{"compound": "ZrS3", "system": "2D sheet", "method": "HSE06 hybrid DFT", "electron affinity χ [eV]": 4.59}
{"compound": "Bi2Sb2S3Te3", "system": "neutral vacant S site (next to 1 Bi and 2 Sb) in a sheet, 20-atom supercell", "method": "HISS", "electron affinity χ [eV]": 4.45}
{"compound": "Li2AgAsS4(100)", "space_group": "I-42m", "system": "5.5 Å thick film", "method": "r2SCAN+rVV10", "electron affinity χ [eV]": 3.86}
{"compound": "PtSSe", "system": "2D sheet", "method": "r2SCAN+SOC", "remark": "doubtful", "electron affinity χ [eV]": 4.87}
{"compound": "chalcopyrite GaAlAs2", "space_group": "I-42d", "system": "(110) surface, 10.0 Å film", "method": "HSE06 hybrid DFT", "electron affinity χ [eV]": 4.18}
{"compound": "RbSb2Se4(110)", "space_group": "P-1", "system": "10.6 Å thick film", "method": "HSE06 hybrid DFT", "electron affinity χ [eV]": 2.95}
{"compound": "SiSe", "space_group": "Cmc21", "system": "sheet, 3 layers", "method": "r2SCAN+D3(BJ)", "electron affinity χ [eV]": 4.16}
{"compound": "LiZrRhPb", "space_group": "F-43m", "system": "(110) surface, 13.7 Å film", "method": "HISS+SOC", "electron affinity χ [eV]": 2.98}
{"compound": "LaBS3(100)", "space_group": "P21/m", "system": "15.1 Å thick film", "method": "LAK", "electron affinity χ [eV]": 3.82}
{"compound": "PbVAsO6(11-20)", "space_group": "P312", "system": "7.5 Å thick film", "method": "r2SCAN+rVV10", "electron affinity χ [eV]": 5.18}
{"compound": "BNbO4(110)", "space_group": "F-43m", "system": "13.4 Å thick film", "method": "DFT (PBEsol)", "electron affinity χ [eV]": 4.84}
{"compound": "MgZnS2(110)", "space_group": "Pmn21", "system": "10.1 Å thick film", "method": "DFT (PBEsol)", "electron affinity χ [eV]": 3.42}